Simulation summary

With RPBE//r2SCAN+rVV10, we obtain for the reaction O-Mo(NMe2)3* → O-MoH(NMe2)2* + MeN=CH2 (β-hydride elimination; following O-H* + Mo(NMe2)4 → O-Mo(NMe2)3* + HNMe2; the grafted Mo is bonded to one O of the surface) on hydroxylated (101) surface of α-cristobalite SiO2, 4.9 OH nm⁻², all single silanols (in-plane supercell area 1.63 nm²) (remark: not checked against measurements; a structure isn't fully relaxed) an E_a,overall incl. desorption (largest energy increase from any state to a later one) of 1.33 eV.

With RPBE//r2SCAN+rVV10, we obtain for the etch step *Hf + *OH + HF(g) + H2O(g) → *Hf-F + H2O(g) + H2O(g) (HF turning OH into H2O, with H2O as the proton's relay) on amorphous HfO2 with a surface OH concentration of 6.7 × 10¹⁴ cm⁻² (1.19 nm² slab cell) (remark: not checked against measurements; a better way to the gas may need less; one patch of a glass that a learned potential made; the barrier may be largely the molecule's release from another site) an E_a,overall (largest rise from any state to a later one, incl. desorption) of 0.41 eV.